Compound; Space group; Method; Remark; Result; lab value
monoclinic LaMg2Cu2; C2/m; DFT-r2SCAN; -; volume per atom 22 Å^3/atom; -
hexagonal Lu3Th; P63/mmc; DFT-r2SCAN; -; "crystal density 10.39 g/cm^3; formation energy with respect to competing phases 47 meV atom⁻¹; cohesion energy 4.69 eV per atom; density of states at the Fermi energy 1.12 per eV per atom"; -
Mg2PN3; Cmc21; DFT-HSE06; -; calculated smallest valence-to-conduction band separation at the same k-point 5.79 eV; -
ScInTe3; R3m; DFT-r2SCAN; -; "crystal density 5.29 g/cm^3; formation energy with respect to competing phases 11 meV atom⁻¹; cohesion energy 3.59 eV per atom"; -
rhombohedral LiAgF2; R-3m; the relaxation of a second structure type (r²SCAN); -; "DFT band gap change on transformation to the chalcopyrite structure -0.39 eV; relative volume change on going to the chalcopyrite phase 4.6 %"; -
orthorhombic Ba3Ga4; Immm; DFT-r2SCAN; -; heat of formation -0.5 eV per atom; -
monoclinic TiTa2O6; C2/m; DFT-r2SCAN; the magnetic order is undecided; "site magnetic moment (max.) 0.52 μB; μ_0M_s 0.11 T; unsigned degree of spin polarisation at EF 78 %; energy by which FM order is favored over the best competing order 4 meV per magnetic atom"; -
tetragonal Zr4TaAl3; I4/mcm; DFT-r2SCAN; -; "modulus of rigidity (G) 59 GPa; elastic modulus 151 GPa"; -
tetragonal Gd2Ni2O5; P4/mmm; r²SCAN+U; -; calculated smallest valence-to-conduction band separation at the same k-point 1.71 eV; -
rhombohedral Ga2Hf5N3(01-18) surface; R-3m; DFT-r2SCAN; -; surface energy σ 1.9 J m-2; -
tetragonal MgGaAlS4; I-4; DFT-HSE06; -; calculated bandgap 4.3 eV; -
Li2O; Fm-3m; DFT-r2SCAN; -; incompressibility 87 GPa; bulk modulus 90 GPa (anti-fluorite)